Calculated properties

Q: What does r²SCAN give for Ga substituting for Zn (next to 4 Te) in Zn5STe4 (Cm) (1 in 25) (remark: doubtful)?
A: The substitution energy is 1.42 eV.

Task: estimate the r²SCAN result for Au substituting for Pt in ScPtGe (Pnma) (1 in 8).
Answer: substitution energy 1.17 eV

Task: estimate the GGA-PBEsol result for P substituting for C (site 1 of 2) in Ti2CN (P-1) (1 in 6).
Answer: substitution energy 1.71 eV

Q: What does HSE give for Cr on the Mn site (Cr_{Mn}) (next to 4 Mn and 4 Sn) in Mn₂CoSn (F-43m, No. 216) (1 in 16) (remark: doubtful: it includes the strain energy of another functional's geometry)?
A: The substitution energy is 0.60 eV.

Task: estimate the r²SCAN result for Ca on the Cd site (Ca_{Cd}) in CdAs₂ (I4₁22, No. 98) (1 in 16).
Answer: substitution energy -1.76 eV

Q: What does GGA-PBEsol give for Pd on the Ni site (Pd_{Ni}) in Rh₃NiZn₄ (P4/mmm, No. 123) (1 in 4)?
A: The substitution energy is -0.56 eV.

Q: What does PET-OMat-S (machine-learned potential) give for Hf on the Ta site (Hf_{Ta}) in TiTa₂ (I4/mmm, No. 139) (1 in 18)?
A: The substitution energy is 0.18 eV.

Task: estimate the GGA-PBEsol result for N on the Si site (N_{Si}) (site 2 of 2) in ordered Zr₀.₅Ti₀.₅PtSi (P-4m2, No. 115) (1 in 8).
Answer: substitution energy 4.02 eV

Task: estimate the LDA result for P on the C site (P_{C}) (next to 4 Ge) in Ge₆Si₅C₃ (Cm, No. 8) (1 in 6) (remark: doubtful: it includes the strain energy of another functional's geometry).
Answer: substitution energy -1.41 eV

Q: What does PET-OMat-S (machine-learned potential) give for N on the C site (N_{C}) (next to 3 Mo and 1 Ta) in TaMoSiC₃ (P3m1, No. 156) (1 in 12)?
A: The substitution energy is -1.42 eV.

Q: What does SevenNet-0 (machine-learned potential) give for Te on the Sb site (Te_{Sb}) (site 2 of 3) in ordered In₀.₂₅Ga₀.₇₅As₀.₂₅Sb₀.₇₅ (Pm, No. 6) (1 in 12)?
A: The substitution energy is -0.44 eV.

Q: What does r2SCAN+SOC give for Ir on the Ru site (Ir_{Ru}) in RuNiCu (P3m1, No. 156) (1 in 9) (remark: doubtful: it includes the strain energy of another functional's geometry)?
A: The substitution energy is -0.47 eV.

Task: estimate the r2SCAN+D3(BJ)-ATM result for Se substituting for S in 1T-NbS2 (P-3m1) (1 in 18).
Answer: substitution energy 0.45 eV

Q: What does SevenNet-l3i5 (machine-learned potential) give for Ni on the Co site (Ni_{Co}) in Nb₂Fe₃Co (R-3m, No. 166) (1 in 4)?
A: The substitution energy is 0.05 eV.

Task: estimate the r2SCAN+SOC result for Al substituting for Ge in CaYPd5Ge2 (P4/mmm) (1 in 8).
Answer: substitution energy -0.21 eV

Q: What does r2SCAN+D4+SOC give for In substituting for Au (site 1 of 3) in La2Au4Ga3Si (C222) (1 in 12) (remark: doubtful: it includes the strain energy of another functional's geometry)?
A: The substitution energy is 0.26 eV.

Task: estimate the GGA-PBEsol result for Au on the Cu site (Au_{Cu}) in Pd₆CuAs (C2/m, No. 12) (1 in 4).
Answer: substitution energy 0.92 eV

Task: estimate the rVV10 result for P substituting for Se (site 1 of 8) in Ta2WMoSe8 (P3m1) (1 in 24).
Answer: substitution energy 1.20 eV

Q: What does r2SCAN+SOC give for Pd substituting for Ir in ScIr2In (P4/mmm) (1 in 16) (remark: doubtful: it includes the strain energy of another functional's geometry)?
A: The substitution energy is -0.31 eV.

Q: What does HSE give for S on the O site (S_{O}) in Sr₅Bi₂O₂ (P4/mmm, No. 123) (1 in 8) (remark: doubtful: it includes the strain energy of another functional's geometry)?
A: The substitution energy is 1.61 eV.

Task: estimate the r2SCAN+rVV10 result for Ta on the Ti site (Ta_{Ti}) (next to 8 Ga and 4 Ti) in Ti₃Ga₅ (Pmmm, No. 47) (1 in 12) (remark: doubtful: it includes the strain energy of another functional's geometry).
Answer: substitution energy 0.58 eV

Task: estimate the r²SCAN result for Zn on the Ru site (Zn_{Ru}) in C54 RuAl₂ (1 in 8).
Answer: substitution energy 3.81 eV

Q: What does PET-OMat-S (machine-learned potential) give for vanadium on the Ti site in ordered Hf₀.₇₅Ti₀.₂₅As (P3m1, No. 156) (1 in 4)?
A: The substitution energy is 1.32 eV.

Q: What does GGA-PBEsol give for N on the O site (N_{O}) (site 1 of 4) in K₂PbO₂ (P-1, No. 2) (1 in 16)?
A: The substitution energy is 5.04 eV.

Task: estimate the GGA-PBEsol result for Pd substituting for Pt (10-fold site) in YScPt2 (P21/m) (1 in 16).
Answer: substitution energy 0.63 eV

Task: estimate the PET-OMat-S (machine-learned potential) result for Bi substituting for In (site 3 of 3) in In7Te10 (R32) (1 in 14).
Answer: substitution energy 0.74 eV

Q: What does GGA-PBEsol give for Bi on the Ge site (Bi_{Ge}) in ordered ZnGe₀.₅Si₀.₅N₂ (I-4, No. 82) (1 in 4)?
A: The substitution energy is 4.37 eV.

Q: What does optB88-vdW give for Ta at a substitutional site (Ta_{Nb}) (16-fold site) in Nb (P6₃/mmc, No. 194) (1 in 36) (remark: doubtful: it includes the strain energy of another functional's geometry)?
A: The substitution energy is 0.09 eV.

Task: estimate the r2SCAN+rVV10+SOC result for Ta substituting for Y in Y2RuNi (P4/mmm) (1 in 16).
Answer: substitution energy 0.23 eV

Task: estimate the TM result for Si substituting for O (next to 1 Zr) in Ruddlesden-Popper Ba2ZrO4 (I4/mmm) (1 in 20) (remark: doubtful: it includes the strain energy of another functional's geometry).
Answer: substitution energy 8.47 eV

Q: What does GGA-PBEsol give for Ga on the As site (Ga_{As}) (site 1 of 3) in La₂RhCo₃As₄ (C222, No. 21) (1 in 12)?
A: The substitution energy is 0.81 eV.

Task: estimate the r2SCAN+D3(BJ) result for P on the O site (P_{O}) in Ba₃SiO (Imma, No. 74) (1 in 6).
Answer: substitution energy 4.66 eV